Computed values

P63/mmc Be(0001) on P3121 Te(10-10)
functional: r2SCAN+rVV10
shortest film–substrate distance: 2.42 Å
interface dipole potential step ΔV: 0.69 eV

Ti0.9Nb0.1O2.05 on top of GaN
functional: dielectric-dependent PBE0
remark: a learned potential made the glass
computed band gap of the dielectric: 4.654 eV

MAX-phase Zr2InN(0001)/rhombohedral Bi2Te3(0001)
functional: r2SCAN+rVV10
remark: this method failed a lab check: work of separation
work of separation per unit area: 2.22 J/m^2

Cr3Mo on amorphous SiO2
functional: r2SCAN with HSE06 band edges
remark: a learned potential made the glass; doubtful
p-type Schottky barrier height: 5.325 eV

cubic SrZrO3(110)/rhombohedral NdAlO3(11-20)
functional: r2SCAN+rVV10
work of separation per unit area: 2.10 J/m^2
shortest film–substrate distance: 1.84 Å
interface dipole potential step ΔV: -0.95 eV

R-3m Ca2PI(0001) on P-3m1 SnS2(0001)
functional: r2SCAN+rVV10 with HSE06 band edges
VBM of Ca2PI relative to SnS2: 1.71 eV
CBM of Ca2PI relative to SnS2: 1.76 eV

fcc Ni(100)/orthorhombic NdBO3(101)
functional: r2SCAN+rVV10
shortest film–substrate distance: 1.98 Å
interface dipole potential step ΔV: 1.93 eV

Ta3Lu gate on HfO2
functional: r2SCAN
remark: a learned potential made the glass; this method failed a lab check: effective work function on HfO₂
effective work function: 3.429 eV

tetragonal CuGaS2(103) with a tetragonal CuBSe2(103) overlayer
functional: r2SCAN+rVV10
remark: not checked against measurements
VBM of CuBSe2 relative to CuGaS2: 0.35 eV
CBM of CuBSe2 relative to CuGaS2: 0.72 eV

Sn(100) coating on YF3(111)
functional: r2SCAN+rVV10
remark: this method failed a lab check: a work of adhesion's change between two substrates
interface separation energy: 0.32 J/m^2
interfacial work of adhesion (bounded above by 2γ of the metal): 0.32 J/m^2
equilibrium wetting angle θeq: 118 degrees

P-on-As substitutional defect at the interface of Al0.25Ga0.75As on (001)-oriented GaAs, 1.56·10¹⁴ at./cm²
functional: r2SCAN
ΔE_seg (GaAs bulk → interface): -0.03 eV
ΔE_seg (Al0.25Ga0.75As bulk → interface): 0.00 eV
partition energy E_part (in Al0.25Ga0.75As − in GaAs): -0.03 eV
shift of the VBO and CBO (Al0.25Ga0.75As − GaAs): 0.00 eV

V2AlC on AlGaSb2(001)
functional: r2SCAN with HSE06 band edges
remark: this method failed its lab check
n-type Schottky barrier height: 0.27 eV
p-type Schottky barrier height: 0.58 eV